crystal & case & theory & remark & initial-state O 1s binding-energy shift (relative to its element's mean in the defect-free film) [eV] & initial-state O 1s binding-energy shift (relative to the same atom without the defect) [eV] \\
\hline
low-density amorphous structure of InGaZnO4 at 4.75 grams per cubic centimetre & O atom (bonded to 2 In and 1 Ga; 2.91 Å from the defect) at interstitial H (charge -1; as a hydroxyl; nearest metals Zn at 2.6 Å, In at 2.8 Å, In at 2.8 Å, Zn at 2.9 Å and Zn at 3.1 Å) & r²SCAN & not checked against measurements; a learned potential made the glass; it may ionize in a larger cell; metals trap two of the electrons, and in HSE06 such forms are almost never as stable as charge +1; without the cell's charged background, about 0.2 eV higher per unit of positive charge; with the core hole its sign may differ & 0.02 & -0.07 \\